{"formula": "clean Pt(111) surface versus an a-SiO₂ surface with 4.1 OH groups per nm²", "case": "initial uptake of tricarbonyl(1,3-cyclohexadiene)ruthenium with no inhibitor, precursor at 10 Pa", "xc": "transition-state theory on r²SCAN+rVV10 (no better than guessing on published processes)", "remark": "this method missed its lab check on sticking probabilities; first steps on ideal surfaces, not a film's selectivity; one patch of a glass that a learned potential made; the limits are for a further step that takes 1 s or no time; the slab has a lower form; this approach missed its lab check on selectivity; uptake on Pt(111) may be too high; uptake on SiO2 may be too low", "lower limit of log10 of the uptake rate on Pt(111) over that on SiO2 (150 °C)": 4.6, "lower limit of log10 of the uptake rate on Pt(111) over that on SiO2 (250 °C)": 4.8, "lower limit of log10 of the uptake rate on Pt(111) over that on SiO2 (350 °C)": 4.9, "upper limit of log10 of the uptake rate on Pt(111) over that on SiO2 (150 °C)": 12.4, "upper limit of log10 of the uptake rate on Pt(111) over that on SiO2 (250 °C)": 13.5, "upper limit of log10 of the uptake rate on Pt(111) over that on SiO2 (350 °C)": 12.0}